DFT results

H_i defect in amorphous In-Ge oxide, cation ratio In:Ge = 5:1, averaged across sites | DD-PBE0 + transition-state theory with r2SCAN prefactors (remark: a learned potential made the glass; not checked against measurements) | log10 of the lowest-barrier hop's rate per second (charge +1, the proton moves to another O, at 100 °C): 5.5 | log10 of the lowest-barrier hop's rate per second (charge +1, the proton moves to another O, at 250 °C): 7.5
substitutional F at the O site in a-InGaZnO with In:Ga:Zn = 2:1:2, averaged across sites | DD-PBE0 + transition-state theory with r2SCAN prefactors (remark: a learned potential made the glass; not checked against measurements; a lower hop is often missed; one hop doesn't show how mobile it is) | log10 of the lowest-barrier hop's rate per second (charge +1, F moves to another place, at 100 °C): -6.7 | log10 of the lowest-barrier hop's rate per second (charge +1, F moves to another place, at 250 °C): -1.0 | log10 of the lowest-barrier hop's rate per second (charge +1, F moves to another place, at 400 °C): 2.2